1. orthorhombic lead antimonate(110) surface (Ima2): r²SCAN (remark: may be polar) surface formation energy 0.97 J m-2
2. Co9 Th1 Zr2(01-18) surface (R-3m): r²SCAN surface formation energy 2.11 J m-2
3. calcium ferrite-type CaAl2O4(001) surface (Pnma): r²SCAN surface formation energy 1.73 J m-2
4. Li2TiO3 (C2/m), (11-1) surface: r²SCAN surface formation energy 1.08 J m-2